{"compound": "amorphous InGaZnO4 of low density (4.75 g/cm³)", "system": "O atom (bonded to 3 In at 2.06 to 2.15 Å), defect-free, quenched sample 3", "method": "LAK on r²SCAN geometries", "remark": "such values missed their lab check; a learned potential made the glass", "quadrupole coupling C_Q of ¹⁷O [MHz]": 3.72}
{"compound": "amorphous Ga2O3", "system": "O atom (bonded to 3 Ga; 2.86 Å from the defect) at interstitial H (charge -1; as H on metal; nearest metals Ga at 1.5 Å, Ga at 2.9 Å, Ga at 2.9 Å, Ga at 3.0 Å and Ga at 3.3 Å)", "method": "LAK on r²SCAN geometries", "remark": "such values missed their lab check; a learned potential made the glass; usually not the lowest form at this charge", "quadrupole coupling C_Q of ¹⁷O [MHz]": 4.49}
{"compound": "a-In–Ga–Zn–O with cation ratio In:Ga:Zn = 2:1:1", "system": "O atom (bonded to 3 In; to 3 In and 1 Ga without the defect; 1.45 Å from the defect) at interstitial H (charge -1; as a hydroxyl; nearest metals Ga at 2.4 Å, In at 2.7 Å, In at 2.7 Å, In at 2.8 Å and In at 2.8 Å)", "method": "HSE06 on r²SCAN geometries", "remark": "such values missed their lab check; a learned potential made the glass; metals trap two of the electrons, and in HSE06 such forms are almost never as stable as charge +1", "quadrupole coupling C_Q of ¹⁷O [MHz]": 3.69}
{"compound": "a-In–Ga–Zn–O with cation ratio In:Ga:Zn = 5:1:6", "system": "O atom (bonded to 1 In and 3 Zn; 3.92 Å from the defect) at interstitial H (charge -1; as a hydroxyl; nearest metals In at 2.2 Å, Zn at 2.4 Å, Zn at 2.5 Å, In at 2.5 Å and In at 2.9 Å)", "method": "HSE06 on r²SCAN geometries", "remark": "such values missed their lab check; a learned potential made the glass; metals trap two of the electrons, and in HSE06 such forms are almost never as stable as charge +1; includes a lasting rearrangement of the glass", "quadrupole coupling C_Q of ¹⁷O [MHz]": 4.24}